formula & symmetry & system & functional & remark & result \\
\hline
Al1 Ni1(10-11) surface & No. 191 & 4.8 Å thick & DFT-LDA & - & electronic DOS in a window of about ±0.2 eV centered on the Fermi energy 0.641 states/eV per atom \\
WC-type MoN & P-6m2 & - & r²SCAN & - & electronic DOS in a window of about ±0.2 eV centered on the Fermi energy 0.515 states/eV per atom; average vF 6.631 10⁵ m/s \\
Al1 Au1(001) surface & No. 62 & 9.4 Å thick & GGA-PBEsol & - & electronic DOS in a window of about ±0.2 eV centered on the Fermi energy 0.327 states/eV per atom \\
Si4 Ti1 V1(001) surface & No. 13 & 8.1 Å thick & GGA-PBE & - & electronic DOS in a window of about ±0.2 eV centered on the Fermi energy 0.639 states/eV per atom \\
Mo1 N1 Ti1(100) surface & No. 119 & 4.2 Å thick & DFT-LDA & - & electronic DOS in a window of about ±0.2 eV centered on the Fermi energy 0.744 states/eV per atom \\
delta-TiH₂(110) surface & - & 13.9 Å thick & DFT-LDA & - & electronic DOS in a window of about ±0.2 eV centered on the Fermi energy 0.544 states/eV per atom \\
Ru(10-10) surface & - & 4.7 Å thick & r²SCAN & - & electronic DOS in a window of about ±0.2 eV centered on the Fermi energy 1.292 states/eV per atom \\
rock-salt HfN & - & - & GGA-PBE & - & electronic DOS in a window of about ±0.2 eV centered on the Fermi energy 0.310 states/eV per atom; average vF 10.70 10⁵ m/s \\
Al6 Ni2 Ta1 Ti3(100) surface & No. 10 & 6.7 Å thick & GGA-PBE & - & electronic DOS in a window of about ±0.2 eV centered on the Fermi energy 0.791 states/eV per atom \\
Al & - & (111) film, about 9 Å thick, with In for the outermost Al & r²SCAN & doubtful & electronic DOS in a window of about ±0.2 eV centered on the Fermi energy 0.347 states/eV per atom \\
rutile VO₂(001) surface & No. 136 & 7.0 Å thick & GGA-PBEsol & - & electronic DOS in a window of about ±0.2 eV centered on the Fermi energy 0.476 states/eV per atom; spin polarization near EF 80.20 %; largest single-site spin moment (m_max) 0.913 μB \\
C54 TiGe₂(100) surface & - & 7.6 Å thick & PW91 & - & electronic DOS in a window of about ±0.2 eV centered on the Fermi energy 0.792 states/eV per atom \\